First-principles data

C4H3OsO4P (Cc); DFT (PBEsol); theoretical band-gap energy 3.02 eV
BaCaSnBiO6 (F-43m, cubic), under 3 GPa; TPSS; average DOS within approximately ±0.2 eV of the Fermi level 0.108 states/eV per atom